First-principles data

Within LDA, P_S (site 5 of 6) in Mo4 S6 Se1 Te1 (P3m1, #156) (1 in 18) is found to have a computed E_LUMO − E_HOMO of 0.000 eV.